Ba2Zr3Ti2O9 in P4/mmm was studied in r2SCAN meta-GGA, where its computed band gap equals 0.00 eV.

AgI₂Li in P4/nmm, no. 129 was studied in HSE06 hybrid DFT, where its computed band gap equals 2.54 eV.

Within HSE06 hybrid DFT, Ca3TeO6 in P21/c is found to have a computed band gap of 5.45 eV.

Within HSE06 hybrid DFT, IrCu3H6 in P-31c is found to have a computed band gap of 2.18 eV.